PBE0 gives ordered MoS₁.₅Se₀.₅ (P3̄m1) (remark: doubtful: it includes the strain energy of another functional's geometry) a configurational energy (P3m1 ordering taken as zero) of 0.577 meV per atom.

PET-OMAD-S+D3(BJ) (machine-learned potential) gives ordered WS₀.₅Se₁.₅ (P6̄m2) (15% unlike-species pairs, P6̄m2 ordering) a configurational energy (P3m1 ordering taken as zero) of 2.946 meV per atom.

DFT-PBEsol gives ordered Hf₀.₅Zr₀.₅N (P3̄m1) (12% unlike-species pairs, P3̄m1 ordering) (remark: doubtful: it includes the strain energy of another functional's geometry) a configurational energy (P3m1 ordering taken as zero) of 1.263 meV per atom.

DFT-PBE predicts that WSSe (P6̄m2) (35% unlike-species pairs, P6̄m2 ordering) (remark: doubtful: it includes the strain energy of another functional's geometry) has a configurational energy (P3m1 ordering taken as zero) of 0.580 meV per atom.

GFN1-xTB (tight binding) predicts that ordered WS₁.₅Se₀.₅ (P6̄m2) (15% unlike-species pairs, P6̄m2 ordering) has a configurational energy (P3m1 ordering taken as zero) of -5.163 meV per atom.

r²SCAN+SOC predicts that VWHfC₃ (P3̄m1) (0% unlike-species pairs, P3̄m1 ordering) (remark: doubtful: it includes the strain energy of another functional's geometry) has a configurational energy (P3m1 ordering taken as zero) of 21.28 meV per atom.

DFT-PBE gives MoZrHf₂N₄ (P6̄m2) (14% unlike-species pairs, P6̄m2 ordering) (remark: doubtful: it includes the strain energy of another functional's geometry) a configurational energy (P3m1 ordering taken as zero) of 4.287 meV per atom.

optB88-vdW gives ordered InSe₀.₂₅S₀.₇₅ (P6̄m2) (remark: doubtful: it includes the strain energy of another functional's geometry) a configurational energy (P3m1 ordering taken as zero) of 0.075 meV per atom.

DFT-PBEsol predicts that InGaSb2 (Cm) (Cm order with 54% unlike pairs) has a configurational energy (P3m1 ordering taken as zero) of -4.195 meV per atom.

PBEsol+D3(BJ) predicts that ordered InSe₀.₇₅S₀.₂₅ (P3̄m1) (17% unlike-species pairs, P3̄m1 ordering) (remark: doubtful: it includes the strain energy of another functional's geometry) has a configurational energy (P3m1 ordering taken as zero) of -0.011 meV per atom.

DFT-PBE gives CdZnO2 (Pmn21) (Pm order with 50% unlike pairs) (remark: doubtful: it includes the strain energy of another functional's geometry) a configurational energy (P3m1 ordering taken as zero) of -26.54 meV per atom.

PET-OMat-S (machine-learned potential) gives TiTaNbC3 (P-3m1) (P-3m1 order with 0% unlike pairs) a configurational energy (P3m1 ordering taken as zero) of 2.894 meV per atom.